First-principles data

Q: What does PET-OMat-S (machine-learned potential) give for CoFeSiW (space group F-43m, #216)?
A: The polycrystalline longitudinal sound velocity is 5.476 km s⁻¹, the polycrystalline transverse sound velocity is 2.391 km s⁻¹ and the Debye temperature derived from elastic moduli is 348.2 K.

Task: estimate the r2SCAN+rVV10 result for Ba₂Ca₂GeSe₈Si (space group Pm, #6).
Answer: theoretical minimum direct band gap 2.161 eV